DFT results

Task: estimate the DD-r2SCAN result for the C$_{\mathrm{N}}$-V$_{\mathrm{N}}$ complex in sinoite (disilicon dinitride oxide) (lowest-energy configuration for each charge state) (remark: not checked against measurements).
Answer: relaxation volume of the defect with charge -1, electron chemical potential at the VBM 3.1 Å3 and defect relaxation volume in charge state -1 at E$_{F}$ = E$_{CBM}$ -7.0 Å3

Q: What does HSE06 give for the Al$_{\mathrm{Ge}}$-F$_{\mathrm{i}}$ complex in germanium-I (lowest-energy configuration for each charge state)?
A: The relaxation volume of the defect with charge -2, electron chemical potential at the VBM is 11.4 Å3, the defect relaxation volume in charge state -2 at E$_{F}$ = E$_{CBM}$ is -5.0 Å3, the dΔE_f/dε for (001) in-plane biaxial strain (positive in tension), q = -2, ε$_{F}$ = 0 at the VBM is -67 meV/%, the strain derivative of the defect formation energy for uniaxial stress along [110] (tensile strain positive), charge state -2, E$_{F}$ at the VBM, minimum over defect orientations is -52 meV/% and the max. dE_f/dε over orientations (uniaxial stress ∥ [110], tensile ε > 0, q = -2, E$_{F}$ = E$_{VBM}$) is -13 meV/%.

Task: estimate the HSE06 result for the Au$_{\mathrm{Si}}$-C$_{\mathrm{Si}}$ complex in diamond cubic silicon (lowest-energy configuration for each charge state).
Answer: relaxation volume in charge state 0 -22.1 Å3, lowest (most negative or least positive) strain derivative of the formation energy among defect orientations, (001) biaxial tension, q = 0 141 meV/%, maximum dE_f/dε over defect orientations for biaxial tensile strain in the (001) plane, charge state 0 228 meV/%, strain derivative of the defect formation energy for uniaxial stress along [110] (tensile strain positive), charge state 0, minimum over defect orientations 20 meV/% and highest slope of formation energy vs. tensile strain among defect orientations, uniaxial stress along [110], charge 0 189 meV/%

Task: estimate the r2SCAN result for the Ga$_{\mathrm{Hf}}$-Ta$_{\mathrm{Hf}}$ complex in HfZrO$_{4}$ (HZO) (Pc, monoclinic) (ordered alloy, ground-state structure in each charge state) (remark: not checked against measurements).
Answer: relaxation volume of the defect with charge -2, electron chemical potential at the VBM 4.4 Å3, defect relaxation volume in charge state -2 at E$_{F}$ = E$_{CBM}$ 0.2 Å3, dΔE_f/dε for (001) in-plane biaxial strain (positive in tension), q = -2, ε$_{F}$ = 0 at the VBM -187 meV/% and dE^f/dε under [100] uniaxial tension, charge state -2, E$_{F}$ = E$_{V}$ -88 meV/%

Q: What does r2SCAN give for a Mo$_{\mathrm{Zr}}$ center in m-zirconia (lowest-energy configuration for each charge state) (remark: not checked against measurements)?
A: The relaxation volume in charge state 0 is -3.4 Å3.

Task: estimate the HSE06 result for the Zn$_{\mathrm{Sn}}$-V$_{\mathrm{O}}$ complex in rutile tin dioxide (lowest-energy configuration for each charge state) (remark: not checked against measurements).
Answer: relaxation volume in charge state 0 1.1 Å3, slope of the defect formation energy versus biaxial strain in the (001) plane (tensile positive) for charge state 0 -23 meV/% and ∂E$_{form}$/∂ε for [100] uniaxial loading with free lateral relaxation, tensile strain positive, charge 0 -5 meV/%

Task: estimate the r2SCAN result for the Mg$_{\mathrm{Si}}$-P$_{\mathrm{Si}}$ complex in 4H-silicon carbide (lowest-energy configuration for each charge state) (remark: not checked against measurements).
Answer: relaxation volume of the defect with charge -1, electron chemical potential at the VBM 4.9 Å3, defect relaxation volume in charge state -1 at E$_{F}$ = E$_{CBM}$ 4.5 Å3, dΔE_f/dε for (001) in-plane biaxial strain (positive in tension), q = -1, ε$_{F}$ = 0 at the VBM -117 meV/%, strain derivative of the defect formation energy for uniaxial stress along [100] (tensile strain positive), charge state -1, E$_{F}$ at the VBM, minimum over defect orientations -61 meV/% and max. dE_f/dε over orientations (uniaxial stress ∥ [100], tensile ε > 0, q = -1, E$_{F}$ = E$_{VBM}$) -40 meV/%

Task: estimate the r2SCAN result for Sc on Hf's site next to a vacancy of O in monoclinic HfO2 (P21/c) (in its lowest form at each charge) (remark: not checked against measurements).
Answer: relaxation volume in charge state 0 -1.1 Å3

Q: What does DD-r2SCAN give for the Ge$_{\mathrm{Al}}$-Zn$_{\mathrm{Al}}$ complex in alpha-alumina (lowest-energy configuration for each charge state) (remark: not checked against measurements)?
A: The relaxation volume of the defect with charge +1, electron chemical potential at the VBM is 5.3 Å3 and the defect relaxation volume in charge state +1 at E$_{F}$ = E$_{CBM}$ is 13.3 Å3.

Task: estimate the HSE06 result for As on Si's site next to S on O's site in α-quartz SiO2 (P3221) (in its lowest form at each charge) (remark: not checked against measurements).
Answer: relaxation volume of the defect with charge -1, electron chemical potential at the VBM 31.9 Å3, defect relaxation volume in charge state -1 at E$_{F}$ = E$_{CBM}$ 15.0 Å3, dΔE_f/dε for (001) in-plane biaxial strain (positive in tension), q = -1, ε$_{F}$ = 0 at the VBM -132 meV/%, strain derivative of the defect formation energy for uniaxial stress along [100] (tensile strain positive), charge state -1, E$_{F}$ at the VBM, minimum over defect orientations -103 meV/% and max. dE_f/dε over orientations (uniaxial stress ∥ [100], tensile ε > 0, q = -1, E$_{F}$ = E$_{VBM}$) -18 meV/%

Task: estimate the r2SCAN result for the Ca$_{\mathrm{Al}}$-S$_{\mathrm{N}}$ complex in w-aluminum nitride (lowest-energy configuration for each charge state) (remark: not checked against measurements).
Answer: relaxation volume in charge state 0 24.1 Å3, slope of the defect formation energy versus biaxial strain in the (001) plane (tensile positive) for charge state 0 -581 meV/% and ∂E$_{form}$/∂ε for [100] uniaxial loading with free lateral relaxation, tensile strain positive, charge 0 -207 meV/%

Task: estimate the DD-r2SCAN result for Sc on B's site in cubic BAs (F-43m) (in its lowest form at each charge) (remark: not checked against measurements).
Answer: relaxation volume in charge state 0 18.8 Å3, slope of the defect formation energy versus biaxial strain in the (001) plane (tensile positive) for charge state 0 -261 meV/%, strain derivative of the defect formation energy for uniaxial stress along [110] (tensile strain positive), charge state 0, minimum over defect orientations -209 meV/% and highest slope of formation energy vs. tensile strain among defect orientations, uniaxial stress along [110], charge 0 -48 meV/%

Task: estimate the DD-r2SCAN result for the B$_{\mathrm{Be}}$-V$_{\mathrm{Be}}$ complex in bromellite (beryllium oxide) (lowest-energy configuration for each charge state) (remark: not checked against measurements).
Answer: relaxation volume in charge state 0 0.0 Å3, slope of the defect formation energy versus biaxial strain in the (001) plane (tensile positive) for charge state 0 -38 meV/%, strain derivative of the defect formation energy for uniaxial stress along [100] (tensile strain positive), charge state 0, minimum over defect orientations -16 meV/% and highest slope of formation energy vs. tensile strain among defect orientations, uniaxial stress along [100], charge 0 -13 meV/%

Task: estimate the DD-r2SCAN result for Ge on La's site next to interstitial O in hexagonal La2O3 (P-3m1) (in its lowest form at each charge) (remark: not checked against measurements).
Answer: relaxation volume of the defect with charge -1, electron chemical potential at the VBM 7.0 Å3, defect relaxation volume in charge state -1 at E$_{F}$ = E$_{CBM}$ 6.5 Å3, dΔE_f/dε for (001) in-plane biaxial strain (positive in tension), q = -1, ε$_{F}$ = 0 at the VBM 112 meV/%, strain derivative of the defect formation energy for uniaxial stress along [100] (tensile strain positive), charge state -1, E$_{F}$ at the VBM, minimum over defect orientations 14 meV/% and max. dE_f/dε over orientations (uniaxial stress ∥ [100], tensile ε > 0, q = -1, E$_{F}$ = E$_{VBM}$) 25 meV/%

Task: estimate the HSE06 result for Cu on Ga's site next to Si on As's site in zinc-blende GaAs (F-43m) (in its lowest form at each charge).
Answer: relaxation volume of the defect with charge -1, electron chemical potential at the VBM -6.6 Å3, defect relaxation volume in charge state -1 at E$_{F}$ = E$_{CBM}$ -25.3 Å3, dΔE_f/dε for (001) in-plane biaxial strain (positive in tension), q = -1, ε$_{F}$ = 0 at the VBM 34 meV/%, strain derivative of the defect formation energy for uniaxial stress along [110] (tensile strain positive), charge state -1, E$_{F}$ at the VBM, minimum over defect orientations -28 meV/% and max. dE_f/dε over orientations (uniaxial stress ∥ [110], tensile ε > 0, q = -1, E$_{F}$ = E$_{VBM}$) 61 meV/%

Task: estimate the HSE06 result for the Al$_{\mathrm{Y}}$-Hf$_{\mathrm{Y}}$ complex in cubic yttrium oxide (Ia$\bar{3}$, cubic) (lowest-energy configuration for each charge state) (remark: not checked against measurements).
Answer: relaxation volume of the defect with charge +1, electron chemical potential at the VBM -16.0 Å3, defect relaxation volume in charge state +1 at E$_{F}$ = E$_{CBM}$ -11.4 Å3, min. slope of formation energy vs. (001) biaxial tensile strain across orientational variants of the defect, q = +1, E$_{F}$ = VBM 130 meV/%, largest (most positive) strain derivative of the formation energy among defect orientations, (001) biaxial tension, charge state +1, Fermi level at the valence band maximum 171 meV/%, strain derivative of the defect formation energy for uniaxial stress along [110] (tensile strain positive), charge state +1, E$_{F}$ at the VBM, minimum over defect orientations -19 meV/% and max. dE_f/dε over orientations (uniaxial stress ∥ [110], tensile ε > 0, q = +1, E$_{F}$ = E$_{VBM}$) 124 meV/%